First-principles data

Compound & Symmetry & Theory & Remark & Excess enthalpy over a mechanical mixture of Fm3̄m NaBr and Fm3̄m RbBr [meV/atom] \\
\hline
Rb₃NaBr₄ (rubidium sodium bromide) & Pm3̄m, No. 221 & LDA & doubtful: the cell and its end members may not have kept one structure & 51.71 \\